Simulation summary

## diamond cubic Si (space group Fd-3m), Pt on Si's site next to interstitial O, in its lowest form at each charge
HSE06 results
acceptor level (-/0) above Ev: 0.95 eV
linear pressure coefficient of ε(0/-1) − E_VBM: 4 meV/GPa
rate of change with pressure of EC − ET for the (0/-1) level: -21 meV/GPa

## monoclinic HfO₂, substitutional Se impurity at the O site, charge +3, spin 1/2, on the O site with 3 Hf at a mean 2.08 Å, about C1 symmetry, nucleus: O with 1 Se at 1.98 Å and 3 Hf at 2.13 to 2.24 Å, 1.98 Å from the atom with the most spin
HSE06 results
remark: this charge is never the stable one
¹⁷O HFC principal value Aii (lowest in magnitude): -6.11 MHz
¹⁷O principal hyperfine coupling constant (middle by magnitude): -8.77 MHz
¹⁷O HFC principal value Aii (greatest in magnitude): -55.0 MHz
core contribution to the ¹⁷O Fermi contact term: 11.9 MHz

## amorphous SiO₂ with 4.1 nm⁻² Si-CH₃, recoil ejection of Si(CH3) from the surface, kick along the outward normal to the group Si(CH3) as a whole, which has 3 Si-O bonds to the surface and whose Si lies 2.25 Å below the highest atom, 1.45 nm² cell at 0 K, one trajectory after a recoil of 30.63 eV, the departing fragment being the kicked atoms with any ligands that hung on them, less any that have broken away
r2SCAN molecular dynamics results
remark: a learned potential made the glass
total on-site magnetic moment of the departing fragment's atoms at 42.14 fs: 0.45 μB

## HfO2/SiO2 on Si0.5Ge0.5(001) strained to Si, Hf atom (bonded to 7 O at 1.96 to 2.40 Å; 0.3 Å into the amorphous SiO2 from the SiO2/HfO2 interface nearest the channel's lower face) in a stack
PBEsol ΔSCF on HSE06 geometries results
remark: atoms' shifts narrowly missed their lab check; one small model of the interface; the alloy is an ordered stand-in; a final state kept from drawing electrons into an empty level; the frozen core made Hf's shifts 21% too large in test molecules; includes this model's interface dipole
Hf 4f binding energy shift relative to the average inside the amorphous HfO₂: 0.05 eV
initial-state Hf 4f CLS (vs. a-HfO₂ interior average): -0.12 eV
final-state contribution to the Hf 4f core-level shift relative to the mean line inside the amorphous HfO₂: 0.17 eV